First-principles data

| compound | space group | case | method | remark | result |
|---|---|---|---|---|---|
| In-Ga-Zn oxide (amorphous, 3:2:1 metal atomic ratio) | - | O atom (bonded to 2 In, 1 Ga and 1 Zn; 3.12 Å from the defect) at interstitial H (charge -1; as a hydroxyl; nearest metals Zn at 2.4 Å, Zn at 2.6 Å, Ga at 2.7 Å, In at 2.7 Å and In at 3.0 Å) | LAK on r2SCAN geometries | such values missed their lab check; a learned potential made the glass; metals trap two of the electrons, and in HSE06 such forms are almost never as stable as charge +1; includes a lasting rearrangement of the glass | ¹⁷O QCC (C_Q) 2.70 MHz |
| SiH(CH3)3* → Si(CH3)3* + H* on Ru(0001) precovered with 5.9 Cl/nm² | - | supercell area of 1.02 nm² | harmonic transition-state theory on r2SCAN+rVV10//rev-vdW-DF2 | the same calculation in rev-vdW-DF2 missed its lab check on clean surfaces' barriers; any barrier to entering the layer is left out; may be too fast, as any rise to the separated fragments isn't counted | log10 of the reactive sticking coefficient at 300 °C, neglecting site blocking by the layer -0.1 |
| V_Si + 3 H near the Si3N4/Si(001) interface | - | 3.8 Å from interface 1 on the Si side | HSE06 | one site in one model; the defect moves or rebonds away from this site; includes a wider rearrangement of the stack; the carrier is trapped on other atoms nearby; not checked against measurements | passivation energy gain relative to 3 free H atoms (positive = bound), for charge 0 both with and without the added atoms 8.69 eV; binding energy w.r.t. 3 gas-phase H atoms (positive when bound), mid-gap Fermi level of Si 8.69 eV |
| GeO2 glass | - | reaction Ge-O + NH3 → Ge-NH2 + H-O of one molecule with one Ge-O bond, attack at the Ge of one GeO4 unit, 1.77 Å bond taken as typical, leaving O shared by 2 Ge with a bridging angle of 113° | r2SCAN+rVV10 | this method missed its lab check on reaction energies; a learned potential made the glass; other bonds change too; the attacked bond doesn't fully break | ΔrG at 25 °C and gas partial pressures of 1 bar each 0.83 eV; ΔrG at 400 °C and gas partial pressures of 1 bar each 1.50 eV; ΔrG at 900 °C and gas partial pressures of 1 bar each 2.37 eV |
| gas-phase dissociative electron attachment e⁻ + Ti(GeH3)(NMe2)3 → Ti(GeH3)(NMe2)2 + NMe2⁻ | - | - | B2GP-PLYP-D3(BJ)//ωB97X-D3(BJ) | not checked against measurements | 0 K thermochemical threshold energy 3.44 eV |
| amorphous In-Ga mixed oxide with a molar In-to-Ga ratio of 1:5 | - | Ga atom (neighbours O at 1.83, 1.86, 1.91 and 1.93 Å; nearest metal Ga at 2.72 Å; 2.26 Å from the defect) at an O vacancy (charge +2; the missing O was bonded to 3 Ga; nearest metals Ga at 1.8 Å, Ga at 2.3 Å, Ga at 2.4 Å, Ga at 2.5 Å and In at 3.5 Å) | HSE06 on r2SCAN geometries | such values missed their lab check; a learned potential made the glass | ⁷¹Ga quadrupolar coupling constant C_Q 33.7 MHz; asymmetry parameter of the nuclear quadrupole interaction 0.39 |
| bare hexagonal La2O3(0001) surface | - | F atom (in F4S; bonded to S; F-S 1.58 Å) of reacted SF6 (split into F4S (on La) and 2 × F (on La)), 0.83 nm⁻² coverage | r2SCAN ΔSCF on r2SCAN+rVV10 geometries | not checked against measurements; other products may be lower; a little less sure, as it converged slowly | F 1s core-electron binding energy shift (ΔCEBE) relative to F bound to S in an isolated SF6 molecule -2.12 eV; F 1s BE shift due to final-state effects, referenced to F bound to S in SF6 vapor -1.86 eV |
| gaseous SiCl2(SMe2) | - | name: dichloro(dimethyl sulfide)silicon | binary-encounter-Bethe (BEB) theory on G0W0 levels//ωB97X-D3(BJ) | this method missed its lab check | maximum total electron-impact ionization cross section 21.0 Å² |
| diniobium nitride (Nb2N) | No. 162 | Ga diffusion via vacancies, Nb-site substitutional–vacancy pair, vacancy also on the Nb site | r2SCAN | - | gallium Bader net charge in the minimum-energy state -0.01 e; local magnetic moment on Ga in the most stable configuration 0 μB; defect relaxation volume in the ground state -1.9 Å3; shortest Ga–N interatomic distance in the most stable configuration 2.02 Å; shortest Ga–Nb interatomic distance in the most stable configuration 2.60 Å |
| rutile titanium dioxide | - | defect pair of H in an interstitial position and H in an interstitial position (H_i–H_i), charge 0, spin 1, about C1 symmetry, nucleus: Ti with 6 O at 1.99 to 2.04 Å, 7.49 Å from the atom with the most spin | r2SCAN on HSE06 geometries | hardly checked against measurements for such a metal; much of the isotropic part may be the PAW potential's error; the orbital term is left out, and may be large; in a test radical the isotropic part was over 25% off the all-electron value | A_iso(⁴⁷Ti) 4.30 MHz |
| LiNbO3-type lithium tantalate | - | Zr replacing Ta (Zr_Ta), growth conditions chosen to minimise the dopant's formation energy, chemical potentials of -9.04 eV (Zr) and -8.51 eV (Ta) referenced to the elements | r2SCAN with HSE06 band edges | not checked against measurements | formation energy E_f of the defect with charge +3 for a Fermi level at the top of the valence band -1.09 eV; formation energy E_f of the defect with charge +1 for a Fermi level at the top of the valence band 1.12 eV |
| m-ZrO2 (001) slab in vacuum (P21/c, 6 cation layers) | - | 2×1, bare, 2 Y for Zr and 1 O vacancy per cell (54 Å²), dopants in the cation layer just beneath the outermost one | one-shot HSE06 on r2SCAN+rVV10 orbitals and geometries | the same calculation in r2SCAN+rVV10 missed its lab check; includes a lasting rearrangement of the host; the doped film is only metastable with the dopants in the middle | ΔE_seg of Y from the middle of the slab (favorable if < 0) -0.622 eV per Y |